First-principles data

PBEsol + Boltzmann transport with a constant relaxation time predicts that ZrNiBi (F-43m) (crystal structure from r2SCAN) (remark: the same calculation in r2SCAN missed its lab check on Hall coefficients for a constant mean free path) has a 295 K ordinary Hall coeff. (low field, − for electrons, + for holes) of -2.30 ×10⁻¹⁰ m³/C.

r²SCAN + Boltzmann transport with a constant mean free path gives CaNi2As2 (I4/mmm) (r2SCAN structure) (remark: this method missed its lab check) a normal Hall coefficient at 295 K (low field along a, negative for n-type conduction) of 1.67 ×10⁻¹⁰ m³/C, an ordinary Hall resistivity per unit field ρH/B at 295 K for weak B along c (negative for electron-like conduction) of -0.343 ×10⁻¹⁰ m³/C and an ordinary RH at 295 K (low-field limit, directional average, negative if electron-like) of 1.00 ×10⁻¹⁰ m³/C.

r²SCAN + Boltzmann transport with a constant relaxation time predicts that Lu2Pd2Pb (P4/mbm) (r2SCAN structure) (remark: this method missed its lab check on Hall coefficients for a constant mean free path) has a normal Hall coefficient at 295 K (low field along a, negative for n-type conduction) of 1.58 ×10⁻¹⁰ m³/C, an ordinary Hall resistivity per unit field ρH/B at 295 K for weak B along c (negative for electron-like conduction) of -0.189 ×10⁻¹⁰ m³/C and an ordinary RH at 295 K (low-field limit, directional average, negative if electron-like) of 0.990 ×10⁻¹⁰ m³/C.

r²SCAN + Boltzmann transport with a constant mean free path gives SrCd (Pm-3m) (r2SCAN structure) (remark: this method missed its lab check; the bands' parts of the mean Hall coefficient nearly cancel, so unequal scattering could change even its sign) a 295 K ordinary Hall coeff. (low field, − for electrons, + for holes) of 0.730 ×10⁻¹⁰ m³/C.

r²SCAN + Boltzmann transport with a constant mean free path gives cubic Laves phase SrPt2 (crystal structure from r2SCAN) (remark: this method missed its lab check; the mean Hall coefficient's sign depends on the scattering that is assumed) a 295 K ordinary Hall coeff. (low field, − for electrons, + for holes) of -1.85 ×10⁻¹⁰ m³/C.

PBEsol + Boltzmann transport with a constant mean free path gives LaNi5P3 (Cmcm) (r2SCAN structure, axes a < c < b) (remark: the same calculation in r2SCAN missed its lab check) a normal Hall coefficient at 295 K (low field along a, negative for n-type conduction) of 1.64 ×10⁻¹⁰ m³/C, an ordinary low-field Hall coefficient RH for B ∥ b at 295 K (negative for electrons) of 0.191 ×10⁻¹⁰ m³/C, an ordinary Hall resistivity per unit field ρH/B at 295 K for weak B along c (negative for electron-like conduction) of 3.15 ×10⁻¹⁰ m³/C and an ordinary RH at 295 K (low-field limit, directional average, negative if electron-like) of 1.66 ×10⁻¹⁰ m³/C.

r²SCAN + Boltzmann transport with a constant mean free path gives HfPtSi (Pnma) (DFT-r2SCAN optimised structure, b0 < a0 < c0) (remark: this method missed its lab check; its Fermi surface is small, so slight doping could change this greatly; the mean Hall coefficient's sign depends on the scattering that is assumed; the bands' parts of the mean Hall coefficient nearly cancel, so unequal scattering could change even its sign) a normal Hall coefficient at 295 K (low field along a, negative for n-type conduction) of -91.5 ×10⁻¹⁰ m³/C, an ordinary low-field Hall coefficient RH for B ∥ b at 295 K (negative for electrons) of 91.8 ×10⁻¹⁰ m³/C, an ordinary Hall resistivity per unit field ρH/B at 295 K for weak B along c (negative for electron-like conduction) of 90.7 ×10⁻¹⁰ m³/C and an ordinary RH at 295 K (low-field limit, directional average, negative if electron-like) of 30.3 ×10⁻¹⁰ m³/C.

LAK + Boltzmann transport with a constant relaxation time gives Nb3Ru5B2 (P4/mbm) (crystal structure from r2SCAN) (remark: the same calculation in r2SCAN missed its lab check on Hall coefficients for a constant mean free path; so anisotropic that a polycrystal's value can lie far from the mean) a normal Hall coefficient at 295 K (low field along a, negative for n-type conduction) of -0.901 ×10⁻¹⁰ m³/C, an ordinary Hall resistivity per unit field ρH/B at 295 K for weak B along c (negative for electron-like conduction) of 62.9 ×10⁻¹⁰ m³/C and an ordinary RH at 295 K (low-field limit, directional average, negative if electron-like) of 20.4 ×10⁻¹⁰ m³/C.